Within HSE06 hybrid DFT, interstitial H near the interface of amorphous Y2O3 on amorphous SiO2 (3.7 Å into the amorphous Y2O3 from interface 1, bonded to 1 O at charge +1, bonded to 3 Y at charge -1) (remark: one site in one model; includes a wider rearrangement of the stack; its depth differs with its charge; this method missed its lab check) is found to have a (+1/-1) charge transition level above the VBM of amorphous Y₂O₃ of 3.00 eV, an Ec − E(+1/-1), amorphous Y₂O₃ of 2.15 eV, a (+1/-1) charge transition level above the VBM of amorphous SiO₂ of 4.56 eV and an Ec − E(+1/-1), amorphous SiO₂ of 2.91 eV.